First-principles data

With hybrid DFT (HSE06), we obtain for an Au atom occupying a Si lattice site (Au_Si) in 3C-carborundum (3C polytype, charge -2, spin 1/2, about Cs symmetry, nucleus: C with 4 Si at 1.87 to 1.90 Å, 6.38 Å from the atom with the most spin, mean of 2 alike) a principal ¹³C hyperfine value (smallest in size) of 12.6 MHz, a principal ¹³C hyperfine value (middle in size) of 12.6 MHz, a principal ¹³C hyperfine value (largest in size) of 18.1 MHz and a core-polarization part of the isotropic ¹³C hyperfine coupling of -1.72 MHz.
Calculations on S at a substitutional site next to Mg at a substitutional site (S_C–Mg_C) in carbon (space group Fd-3m, #227) (charge +1, spin 1/2, about C3v symmetry, nucleus: C with 3 C at 1.47 to 1.59 Å and 1 Mg at 1.82 Å, with the most spin, mean of 3 alike) with hybrid DFT (HSE06) yield a principal ¹³C hyperfine value (smallest in size) of 16.3 MHz, a principal ¹³C hyperfine value (middle in size) of 16.5 MHz, a principal ¹³C hyperfine value (largest in size) of 85.2 MHz and a core-polarization part of the isotropic ¹³C hyperfine coupling of -26.7 MHz.